1. (001) Ti₆MnCu₄Cd₂ surface (I4/mmm, No. 139), slab: large: r²SCAN E_ad of H using r²SCAN 0.44 eV